{"compound": "unfunctionalized (10-10) face of ZnO in the wurtzite structure", "system": "surface Zn atom (bonded to 3 O, and to N of the adsorbate; 0.1 Å below the adsorbate-free surface's top heavy atom) beside the adsorbed product of the step SiH(NMe2)3 → SiH(NMe2)2* + NMe2*, surface coverage 0.75 nm⁻²", "method": "r²SCAN on r²SCAN+rVV10 geometries", "remark": "the product may have lower forms", "ground-state QTAIM charge of Zn [e]": 1.24, "net Bader charge of the core-ionized zinc atom, core-hole charge included [e]": 1.80}
{"compound": "zinc-blende ZnS", "system": "S vacancy (VS), q = -2", "method": "r2SCAN", "remark": "the vacancy's electrons may be shared out unevenly", "mean Bader charge on 4 Zn atoms at 1.9 Å from the defect centre [e]": 0.52, "mean Bader charge on 4 S atoms at 3.6 Å from the defect centre [e]": -0.94, "mean Bader charge on 8 S atoms at 3.9 Å from the defect centre [e]": -0.95}